{"formula": "Ba2ScGaSe5", "sg": "Cmc21", "xc": "r²SCAN+rVV10", "atomic volume [Å3/atom]": 27.9}
{"formula": "LaMgNi2", "sg": "Pnma", "xc": "r²SCAN", "real part ε1 of the complex permittivity for 633 nm light": -3.3, "imaginary part of the dielectric function at 633 nm": 22}
{"formula": "Y-Ti-Co compound YTiCo", "sg": "P4/nmm", "xc": "r²SCAN", "4d orbital population per Y atom (occupied states)": 2.2, "normalized first moment of the occupied Y 4d projected density of states about EF [eV]": -1.55, "3d orbital population per Ti atom (occupied states)": 3.0, "normalized first moment of the occupied Ti 3d projected density of states about EF [eV]": -1.61, "3d orbital population per Co atom (occupied states)": 8.0, "normalized first moment of the occupied Co 3d projected density of states about EF [eV]": -1.68}
{"formula": "lead selenide PbSe₂", "sg": "I4/mcm", "xc": "r²SCAN+rVV10", "electronic DOS at the Fermi energy [per eV per atom]": 0.012}